First-principles data

| Compound | Space group | Functional | Remark | Total-energy difference E − E_P4/mmm [meV per atom] |
|---|---|---|---|---|
| NiPd | R-3m | LDA | doubtful: the k-mesh, or the interpolation on it, may be too coarse | 36.78 |
| NaBiS2 | Fdd2 | PBEsol | doubtful: it includes the strain energy of another functional's geometry | -66.64 |